{"formula": "the reaction BF* → B* + F* on Ir(211)", "xc": "optB88-vdW//rev-vdW-DF2", "remark": "the same calculation in rev-vdW-DF2 missed its lab check; the barrier may be too low, as DFT didn't follow the whole path", "activation energy (E_a) relative to the adsorbed reactant state [eV]": 1.68}
{"formula": "surface reaction CH2C(O)CHC(C)O_ads → CH2C(O)CHCO_ads + C_ads over Ru(10-11)", "xc": "r²SCAN+rVV10//rev-vdW-DF2", "remark": "the same calculation in rev-vdW-DF2 missed its lab check", "activation energy (E_a) relative to the adsorbed reactant state [eV]": 1.58}
{"formula": "decomposition of adsorbed (CH3)2NNH2 to adsorbed N(CH3)2 and adsorbed NH2 on the Mo(110) surface", "xc": "RPBE//rev-vdW-DF2", "activation energy (E_a) relative to the adsorbed reactant state [eV]": 0.32, "transition-state energy relative to the gas-phase reactant [eV]": -0.29}
{"formula": "dissociation of adsorbed CH3O into adsorbed HCHO and H on Rh(111)", "xc": "optB88-vdW//rev-vdW-DF2", "remark": "the same calculation in rev-vdW-DF2 missed its lab check", "activation energy (E_a) relative to the adsorbed reactant state [eV]": 0.67}
{"formula": "surface reaction CH2CH_ads → CH2_ads + CH_ads at the Ni/Si-terminated (111) surface of NiSi", "xc": "optB88-vdW//rev-vdW-DF2", "remark": "the same calculation in rev-vdW-DF2 missed its lab check; the barrier may be too low, as DFT didn't follow the whole path", "activation energy (E_a) relative to the adsorbed reactant state [eV]": 1.93}
{"formula": "the reaction AlH3Cl* → AlH2Cl* + H* on Cu(111)", "xc": "rev-vdW-DF2", "remark": "this method missed its lab check", "activation energy (E_a) relative to the adsorbed reactant state [eV]": 0.09}
{"formula": "dissociation of adsorbed HCO into adsorbed CO and an adsorbed H atom on Ni-terminated δ-Ni2Si(100) (axes b < a < c)", "xc": "optB88-vdW//rev-vdW-DF2", "remark": "the same calculation in rev-vdW-DF2 missed its lab check", "activation energy (E_a) relative to the adsorbed reactant state [eV]": 0.86}
{"formula": "bond cleavage in MoOCl* yielding MoCl* and O* on the Mo/N-terminated (001) facet of β-phase Mo2N", "xc": "rev-vdW-DF2", "remark": "this method missed its lab check", "activation energy (E_a) relative to the adsorbed reactant state [eV]": 1.77}
{"formula": "the reaction C2H5* → C2H4* + H* on Al/Ni-terminated NiAl(110)", "xc": "optB88-vdW//rev-vdW-DF2", "remark": "the same calculation in rev-vdW-DF2 missed its lab check", "activation energy (E_a) relative to the adsorbed reactant state [eV]": 0.94}
{"formula": "the reaction SiBrCl2* → SiBrCl* + Cl* on Si-terminated C49-TiSi2(021) (axes a < c < b)", "xc": "r²SCAN+rVV10//rev-vdW-DF2", "remark": "the same calculation in rev-vdW-DF2 missed its lab check; the saddle has no imaginary mode on a rigid slab; the barrier may be too low, as DFT didn't follow the whole path", "activation energy (E_a) relative to the adsorbed reactant state [eV]": 0.58}
{"formula": "the reaction cyclo[CH(SiCl3)CHCHCHCH]* → cyclo[CH(SiCl2)CHCHCHCH]* + Cl* on Si-terminated MnP-type RhSi(011) (axes b < a < c)", "xc": "rev-vdW-DF2", "remark": "this method missed its lab check", "activation energy (E_a) relative to the adsorbed reactant state [eV]": 1.30, "transition-state energy relative to the gas-phase reactant [eV]": -0.43}
{"formula": "SiN* dissociation to N* and Si* on Si-terminated PtSi(011) (indexed with b < a < c)", "xc": "rev-vdW-DF2", "remark": "this method missed its lab check; the surface itself rearranges", "activation energy (E_a) relative to the adsorbed reactant state [eV]": 1.35}
{"formula": "surface reaction TiF_ad → Ti_ad + F_ad on the Al termination of γ-TiAl(110)", "xc": "RPBE//rev-vdW-DF2", "remark": "may include the slab's own magnetism", "activation energy (E_a) relative to the adsorbed reactant state [eV]": 1.14}
{"formula": "CH3NH* → CH3N* + H* on the Si-terminated tetragonal MoSi2(112) surface", "xc": "rev-vdW-DF2", "remark": "this method missed its lab check", "activation energy (E_a) relative to the adsorbed reactant state [eV]": 1.58}
{"formula": "decomposition of adsorbed WO(OH) to adsorbed WO and adsorbed OH on the W(110) surface", "xc": "optB88-vdW//rev-vdW-DF2", "remark": "the same calculation in rev-vdW-DF2 missed its lab check", "activation energy (E_a) relative to the adsorbed reactant state [eV]": 1.10}
{"formula": "SiF3I* → SiF2I* + F* on the Si-terminated tetragonal WSi2(112) surface", "xc": "rev-vdW-DF2", "remark": "this method missed its lab check", "activation energy (E_a) relative to the adsorbed reactant state [eV]": 0.86, "transition-state energy relative to the gas-phase reactant [eV]": 0.48}